Simulation summary

Calculations on the Ga_Sn defect in RbSnBi in P6₃mc, hexagonal (substituted fraction x = 1/8) with DFT (PBEsol) (remark: doubtful) yield a net spin magnetisation per cell of 0.111 μ_B and a maximum site-projected spin moment of 0.023 μ_B.

With r2SCAN+rVV10, we obtain for the CsHO (100) surface in Pnma, orthorhombic (film thickness 8.8 Å) a specific surface energy of 0.35 J/m^2.

Calculations on a sheet of Sn2Ge2S3Se5 in Pm (2 layers) with MVS (remark: doubtful) yield an electron affinity (EA) of 5.68 eV.

With PET-OMat-S (machine-learned potential), we obtain for the MoPt₆Ni₅ (001) surface in Immm, orthorhombic (film thickness 17.1 Å) a specific surface energy of 2.03 J/m^2.